First-principles data

Ac1 Cl1 H1 I1 (space group No. 160); LMBJ (remark: doubtful); orientationally averaged effective hole mass (harmonic average) 3.131 m_0
In2 O6 Sb1 Sc1 (space group No. 146), 1 + 1 superlattice; mBJ (remark: doubtful); orientationally averaged effective hole mass (harmonic average) 3.193 m_0
Rb2CuAuC4 (space group P4/mmm), 1 + 1 superlattice; r²SCAN+D3(BJ); orientationally averaged effective hole mass (harmonic average) 0.863 m_0
InGaSe3 (space group R3m); r²SCAN+D3(BJ); orientationally averaged effective hole mass (harmonic average) 0.701 m_0